Calculated properties

Pd in hcp Ru at the symmetric tilt grain boundary with boundary plane (10-12) and rotation axis [1-210], on a Ru site at a distance of 1.9 Å from the grain boundary plane, 1 solute atom per 0.69 nm² of boundary by r2SCAN (remark: this method missed its lab check) -> solute segregation energy, referenced to a substitutional site in bulk Ru (negative values favour segregation) -0.08 eV